Simulation summary

With r2SCAN on r2SCAN+rVV10 geometries, we obtain for a Cl atom (in Cl3Hf; bonded to Hf; one of 3 alike) of the adsorbed product of the step N-H* + HfCl4 → N-HfCl3* + HCl on amorphous Si3N4 with 4.3 NH2 and 4.3 NH per nm² (coverage 0.86 per nm²) (remark: one small patch, and a learned potential made the glass; the surface is metastable, as it has a lower form; the product may have lower forms) an atoms-in-molecules (AIM) charge on Cl in the ground state of -0.69 e, an atoms-in-molecules (AIM) charge on Cl with the core vacancy present and its charge counted of 0.05 e, a screening electrons gained by the adsorbate with the core hole (Bader count, which overstates charge transfer) of 0.18 and an initial-state ΔBE(Cl 2p3/2) range across like atoms (max − min) of 0.56 eV.
Calculations on the first intermediate in the aqueous cleavage of the In-O bond of In(OH)2(H2O)-OSn(OH)3 (a cluster model of an oxide of In, Ga, Zn or Sn, such as IGZO or ITO) by oxalic acid (3 further explicit waters, etchant at 1 mol/L, a path on which the metal first binds the new group; at this point: with the bond whole and a new group other than water on the metal) with ωB97M-V/SMD//B3LYP-D4 yield a Wiberg bond index of the In–O bond to the leaving group of 0.47, a central In atomic charge (IAO) of 1.69 e and an IAO charge on the leaving O of -0.88 e.
Calculations on bis(cyclopentadienyl)ruthenium adsorbed on a full inhibitor layer of butanal (bound by butanal → C4H7O* + ½ H2; 5.6 per nm²), less one molecule per cell, on bare (100) face of TiN (surface cell area 1.78 nm², p = 10 Pa) with transition-state theory on rev-vdW-DF2//r2SCAN+rVV10 (remark: not checked against measurements; with estimated vibrations) yield a log10 of the fractional coverage of physisorbed or chemisorbed intact molecules in equilibrium with the gas at 250 °C, not counting reactions of -8.6.
Calculations on gaseous Se(NH2)2 (name: diamidoselenium) with ωB97X-D3(BJ) yield a zero point energy (ZPE) of 1.453 eV, a lowest vibrational frequency in the harmonic approximation of 266 cm^-1 and a highest harmonic vibrational frequency of 3668 cm^-1.
With transition-state theory on optB88-vdW//r2SCAN+rVV10, we obtain for the reaction Ru(PhEt)(Et-chd·H)* + H2 → Ru(Et-chd·H)(H2)* + PhEt on amorphous SiO2 (4.1 OH/nm²) after the reaction O-H* + Ru(PhEt)(Et-chd) → O-Ru(PhEt)(Et-chd·H)* (surface cell area 1.45 nm², p = 10 Pa) (remark: not checked against measurements; a lower path may exist; from a constrained structure, not a true saddle; one patch of a glass that a learned potential made; the precursor's own reaction is doubtful; the slab has a lower form; with estimated vibrations) a log10 k_fwd (k_fwd in s⁻¹, adsorbed reactant) at 250 °C of -8.6.
Calculations on the gas-phase reaction [Ti(OMe)4]2 → 2 Ti(OMe)4 with PBE0-D3(BJ) (remark: not checked against measurements) yield a dissociation enthalpy ΔH at 298 K of 93.3 kJ/mol and a ΔrS(298 K, 1 bar) of 242 J/(mol K).
Calculations on the reaction Ge2H6(g) + H* → GeH3* + GeH4(g) (exchange with a surface group; the molecule's Ge atom gives one of its own H atoms to the leaving group, and takes the surface's) at a surface Si atom on H-covered Si(001)-2×1 (2.36 nm² cell) with rev-vdW-DF2//r2SCAN+rVV10 (remark: not checked against measurements; a lower path may exist) yield a surface reaction barrier from the adsorbed reactant, E_act of 1.66 eV, a transition state energy with respect to the isolated reactants of 1.32 eV, a reverse barrier from the adsorbed products of 1.63 eV and a max(Ej − Ei) over all states i and later states j of the reaction path, including the desorbed state of 1.66 eV.
Calculations on a surface Co atom (bonded to 6 Si, and to Cl and Ta of the adsorbate; 0.5 Å below the adsorbate-free surface's top heavy atom) beside reacted TaCl5 (split into Cl3Ta (on Co and Si), Cl (on Si) and Cl (on Co and Si)) on clean Si-Co-Si trilayer-terminated CoSi2(111) (coverage 0.91 × 10¹⁴ cm⁻²) with PBEsol ΔSCF on r2SCAN+rVV10 geometries (remark: its lab check passed, but had no case like this; other products may be lower) yield a ΔEB(Co 2p3/2) relative to the substrate line of -0.26 eV.
With r2SCAN+rVV10, we obtain for the reaction SiH3(g) + H* → SiH4(g) (abstraction by a radical) at a surface C atom at a step's edge on H-covered 4H-SiC(0001) with bilayer steps (2.62 nm² cell) a zero-point energy correction to the activation energy from the adsorbed state of -0.12 eV, a ZPE correction to the transition state energy, referenced to the separated reactants of -0.09 eV, a ZPE(adsorbed state before reaction) − ZPE(separated reactants) of 0.02 eV and a ΔE_ZPE of the overall reaction, from separated reactants to separated products of -0.03 eV.
Calculations on a surface Ru atom (bonded to O and 9 Ru, and to O and Ru of the adsorbate; 1.0 Å below the adsorbate-free surface's top heavy atom; one of 2 alike) beside reacted RuO4 (split into O2Ru (on Ru) and 2 × O (on Ru)) on (2×2)-O/Ru(0001) (0.25 ML, hcp hollow) (coverage 0.99 × 10¹⁴ cm⁻²) with RPBE ΔSCF on r2SCAN+rVV10 geometries (remark: its lab check passed, but had no case like this; other products may be lower) yield a binding energy of the Ru 3d5/2 photoemission line (zero at the Fermi level, calibrated using one measured line) of 280.43 eV and a ΔEB(Ru 3d5/2) relative to the substrate line of 0.44 eV.
Calculations on a Zn atom (bonded to 4 O at 1.92 to 1.98 Å) in a-InGaZnO (In:Ga:Zn = 2:1:3) (defect-free, melt-quenched sample 2) with HSE06 on r2SCAN geometries (remark: such values missed their lab check; a learned potential made the glass) yield a ⁶⁷Zn quadrupole coupling constant (C_Q) of -11.7 MHz.
With PBEsol on rescaled r2SCAN geometries, we obtain for a freestanding 1.29-nm-thick (100)-oriented thin film of NiAl (space group Pm-3m) (conduction along [010] at 300 K, ordered array of 6.1 oxygen adatoms per nm² on the upper face of 9 atomic layers ending in aluminum on both sides) (remark: not checked against measurements) a ballistic conductance per unit width of 13.7 G₀/nm, a Sharvin conductance per unit area of 0.827 ×10¹⁵ S/m², a ballistic conductance per area normalized to the bulk value of 0.831, a conductivity normalised by its bulk value at the same constant τ of 0.637 and a ballistic conductance normalized to the clean-film value in the same crystallographic direction of 0.864.
Calculations on an O atom (bonded to 3 In and 1 Ga at 1.84 to 2.54 Å) in InGaZnO4 (amorphous, low density, 5.24 g/cm³) (defect-free, melt-quenched sample 8) with r2SCAN (remark: such values missed their lab check; a learned potential made the glass) yield a ¹⁷O quadrupolar coupling constant C_Q of -2.60 MHz and an EFG asymmetry parameter η of 0.73.
With HSE06 on r2SCAN geometries, we obtain for an O atom (bonded to 3 In; to 3 In and 1 Ga without the defect; 2.71 Å from the defect) at an O vacancy (charge 0; the missing O was bonded to 2 In and 2 Ga; nearest metals Ga at 1.5 Å, Ga at 1.7 Å, In at 2.3 Å, In at 2.4 Å and Ga at 3.4 Å) in a-InGaZnO (In:Ga:Zn = 4:1:1) (remark: such values missed their lab check; a learned potential made the glass; the structure isn't a minimum in HSE06) a ¹⁷O quadrupolar coupling constant C_Q of 4.39 MHz.
With PBEsol, we obtain for antisite disorder in RuAl (space group Pm-3m) (long-range order parameter 0.75, where 1 is ordered and 0 random) a density ρ of 7.91 g/cm3 and a volume change relative to the perfect crystal with the same number of lattice sites (uncertainty at least 0.5 percentage points) of 1.9 %.
With RPBE//rev-vdW-DF2, we obtain for the reaction Al(N(CH3)2)(CH3)2* → Al(CH3)2* + N(CH3)2* on Mo(110) (remark: this method puts whole depositions too far uphill) a reaction energy for separately adsorbed reactants and products of -0.15 eV.